We ran DFT-PBEsol on 2H-copper indium oxide (-3.6% isotropic strain within the (0001) plane) (remark: doubtful) and found that its shortest distance from O to its first shell of neighbours is 1.843 Å and its longest distance from O to its first shell of neighbours is 1.843 Å.
When a 2D sheet of WSSe (in-plane εxx = εyy = -1%) is calculated with hybrid DFT (HSE06), the theoretical band gap is 2.3 eV.
When Al4NP2As (Amm2, orthorhombic) (external pressure of 8 GPa) is calculated with GFN1-xTB (tight binding), the volume is 17 Å³ per atom.
We ran DFT-PBEsol on Ta3Sn (Pm-3m) (remark: doubtful: the cell is unstable against strain in DFT) and found that its elastic constant C11 is 166.2 GPa, its elastic constant C12 is 203.6 GPa and its elastic constant C44 is 92.51 GPa.
We ran MACE-MPA-0 (machine-learned potential) on LiNbO3 (P4/mbm) and found that its formation energy is -2.5 eV per atom. In experiments on LiNbO3 (hexagonal, R3c), the formation enthalpy is -1365.2 kJ/mol (298 K).
We ran PBE+D3(BJ) on TaNb2Se6 (C2/m, monoclinic) (-1.5% isotropic strain within the (001) plane) and found that its theoretical band gap is 0.0 eV.
We ran DFT (r2SCAN) on Zn3SeTe2 (I-4m2, tetragonal) (remark: without LO-TO splitting) and found that its highest zone-center phonon frequency is 206 cm⁻¹.
We ran GLLB-SC on SnGe3Se4 (Pm, monoclinic) (-3.6% uniaxial deformation along [010]) and found that its theoretical smallest direct gap is 1.247 eV.
We ran DFT-PBE on Mg2GeSnO6 (Cc, monoclinic) and found that its mean electron effective mass is 0.35 electron masses.
We ran DFT (r2SCAN) on CuTi (Pm-3m, cubic) (fixed CuZr cell) (remark: doubtful) and found that its net magnetic moment is 0.5 μB per atom.
When WZrS2Se2 (Pm, monoclinic) is calculated with GFN1-xTB (tight binding) (remark: doubtful: it relaxed to a cell whose proportions differ from the given one's by over 8%), the density of states within about 0.4 eV of the Fermi level is 0.530 states/eV per atom, the shear modulus (Hill average) is 19.44 GPa, the Young's modulus (Hill average) is 51.84 GPa and the Poisson's ratio (Hill average) is 0.334.
When CoPd3Ni2Si3 (I-4m2) (at 3 GPa) is calculated with DFT-PBEsol, the volume is 14 Å³ per atom.
We ran DFT-PBE on PdCo3GeSi3 (R3, rhombohedral) and found that its density is 7.528 g/cm³, its mean distance to the nearest neighbour is 2.359 Å, its lattice constant a is 6.448 Å, its lattice constant c is 8.088 Å and its mean distance from the Pd site to its 13 nearest neighbours is 2.650 Å.
When cubic calcium hafnate (external pressure of 2 GPa) is calculated with SevenNet-l3i5 (machine-learned potential), the volume is 14 Å³ per atom.
When L10 NiCu is calculated with DFT (r2SCAN), the mean Fermi velocity is 3.237 10⁵ m/s.
We ran LAK on Sc5Al2P7 (C2/m, monoclinic) and found that its density of states within about 0.4 eV of the Fermi level is 0.085 states/eV per atom.
We ran DFT-PBEsol on HfSi5Ge5C (Cm, monoclinic) and found that its formation energy is 0.1 eV per atom.
We ran DFT-PBEsol on MnFeNi2 (Pmmm, orthorhombic) (-1% isotropic strain within the (001) plane) and found that its lattice constant a is 2.458 Å, its lattice constant b is 3.507 Å, its lattice constant c is 4.991 Å, its density is 8.806 g/cm³, its mean distance to the nearest neighbour is 2.458 Å and its shortest distance from Mn to its first shell of neighbours is 2.458 Å.
We ran optB88-vdW on PbMgTa2N4 (I-4m2, tetragonal) and found that its density of states within about 0.2 eV of the Fermi level is 0.427 states/eV per atom.
When MgZnO2 (P3m1, trigonal) is calculated with DFT (r2SCAN), the volume is 10 Å³ per atom.
We ran rVV10 on HfSnS2Se2 (P3m1, trigonal) and found that its lowest optical phonon at the zone centre (negative if imaginary) is 19.23 cm⁻¹.
We ran MACE-MPA-0 (machine-learned potential) on InGaN2 (P3m1, trigonal) (+1.2% isotropic strain within the (0001) plane) and found that its volume is 14 Å³ per atom.
When Ag2CuTi (P4/mmm, tetragonal) (external pressure of 16 GPa) is calculated with DFT (r2SCAN), the density of states within about 0.2 eV of the Fermi level is 0.950 states/eV per atom, the spin polarisation near the Fermi level is 46.79 % and the largest spin moment on one atom is 1.276 μB.
We ran DFT-PBEsol on K4Cl3Br (R-3m, rhombohedral) (+2% isotropic strain within the (0001) plane) and found that its lattice constant a is 4.556 Å, its lattice constant c is 42.89 Å, its density is 2.215 g/cm³, its mean distance to the nearest neighbour is 3.167 Å, its shortest distance from K to its first shell of neighbours is 3.154 Å and its longest distance from K to its first shell of neighbours is 3.257 Å.
We ran DFT-PBE on KLaCr2O6 (P4/mmm) (remark: without LO-TO splitting) and found that its highest zone-center phonon frequency is 535 cm⁻¹.
We ran SevenNet-0 (machine-learned potential) on NbTa3 (P4/mmm, tetragonal) and found that its bulk modulus is 192 GPa.
We ran hybrid DFT (HSE06) on a sheet of GeSb2Se4 (remark: doubtful) and found that its electron affinity is 4.6 eV.
When SnSi4C5 (I-4m2) (-1.5% biaxial strain in the (100) plane) is calculated with DFT (LDA), the theoretical band gap is 1.0 eV.
When cubic scandium oxide is calculated with DFT (r2SCAN), the mean electron effective mass is 1.11 electron masses.
We ran PET-OMat-S (machine-learned potential) on HfTaN2 (P4/mmm, tetragonal) and found that its formation energy is -1.4 eV per atom.
We ran DFT-PBEsol on HfSn2GeO8 (Cmm2, orthorhombic) and found that its theoretical band gap is 2.0 eV.
We ran DFT (r2SCAN) on ZrNi6Si6 (P6/mmm, hexagonal) and found that its lattice constant a is 4.914 Å, its lattice constant c is 7.524 Å, its density is 6.458 g/cm³, its mean distance to the nearest neighbour is 2.368 Å, its shortest distance from Zr to its first shell of neighbours is 2.593 Å and its longest distance from Zr to its first shell of neighbours is 3.100 Å.